DFT results

At the RPBE level, diffusion of the Si self-interstitial along the coincidence interface of tetragonal MoSi2(110) with β-Si3N4(0001) (matched at 3:1 surface cells, rotated by 29.9°, Si3N4 strained by 3.1% and 2.8%) (remark: the same calculation in r2SCAN missed its lab check; an idealized interface; may depend on the cell's width) shows a migration barrier in the easiest direction minus the bulk's, plus the segregation energy of -3.89 eV.